When the (210) facet of NbMnP (Pnma) (top layer P, then Nb) is calculated with DFT (r2SCAN), the outer atoms move out from slab middle (P) is 0.06 Å. When a pair made of an Y atom occupying a Hf lattice site and a La atom occupying a Zr lattice site in ordered Hf<sub>0.5</sub>Zr<sub>0.5</sub>O<sub>2</sub> (Pc) (alloy in an ordered configuration) is calculated with hybrid DFT (HSE06) (remark: the host may rearrange around La_Zr–Y_Hf(+1)), the transition level above valence band (+1/0) is 0.65 eV and the transition level below conduction band (+1/0) is 4.93 eV. We ran r2SCAN on a learned potential's paths on Mo diffusion via vacancies in A15 trimolybdenum silicide (Pm-3n) (path: the easiest that leads in all three directions) and found that its migration barrier in all three directions is 3.23 eV. When a neutral Ca-site vacancy in orthorhombic CaNbO<sub>3</sub> (calcium chemical potential at its upper limit) is calculated with DFT (r2SCAN), the unrelaxed formation energy is 2.99 eV and the change of net moment is 0.0 μB. We ran DFT (r2SCAN) on a pair made of a Hf atom occupying an Al lattice site and a Ca atom occupying an Al lattice site in aluminum nitride (remark: at or just beyond a band edge in HSE06) and found that its transition level above valence band (-1/-2) is 5.34 eV. We ran r2SCAN with HSE06 band edges on a Pr atom occupying a Sr lattice site in Sr<sub>2</sub>GaNbO<sub>6</sub> (I4/m) (remark: further charges may be stable) and found that its emission width at 300 K (hole capture at charge 0) is 0.66 eV. When the (101) facet of Ca<sub>2</sub>Bi (I4/mmm) (top layer Ca, then Bi, from the bulk band edges) is calculated with r2SCAN+rVV10, the ionization energy is 2.57 eV. We ran hybrid DFT (HSE06) on the (10-1) surface of SrCa5O6 (C2/m) (ending in SrCa5O6 over SrCa5O6, from the bulk band edges) and found that its electron affinity is -0.32 eV.